Computed values

clean Si(111)-(2×2) adatom–rest-atom surface, surface Si atom (bonded to 5 Si; 2.3 Å below the adsorbate-free surface's top heavy atom) beside reacted AlMe3 (split into C2H6Al (on Si) and CH3 (on Si)), θ = 0.65 nm⁻²
functional: PBEsol ΔSCF on r2SCAN+rVV10 geometries
remark: its lab check passed, but had no case like this; the real surface's full reconstruction is left out; other products may be lower
core-level Si 2p3/2 binding energy (from the vacuum level of the adsorbate-free surface, calibrated to one measured line): 104.19 eV
core-level Si 2p3/2 binding-energy shift (relative to the substrate's own line): -0.04 eV